{"formula": "V_O–F complex near the o-Hf0.5Zr0.5O2(100)/a-SiO2 interface", "case": "in orthorhombic Hf0.5Zr0.5O2, 5.9 Å from interface 1", "xc": "TASK", "remark": "one site in one model; shallow levels aren't counted", "equilibrium defect charge state for EF at the orthorhombic Hf0.5Zr0.5O2 VBM [e]": 1, "stable charge state (EF at CBM of orthorhombic Hf0.5Zr0.5O2) [e]": 0.00}
{"formula": "V_O–N complex near the o-Hf0.5Zr0.5O2(100)/a-Al2O3 interface", "case": "depth in a-Al2O3 = 0.7 Å, relative to interface 1", "xc": "r²SCAN", "remark": "one site in one model; shallow levels aren't counted; the passivant doesn't stay bonded at the defect; the defect moves or rebonds away from this site; includes a wider rearrangement of the stack; a more oxidized form may be more stable", "equilibrium defect charge state for EF at the orthorhombic Hf0.5Zr0.5O2 VBM [e]": 5, "stable charge state (EF at CBM of orthorhombic Hf0.5Zr0.5O2) [e]": -1}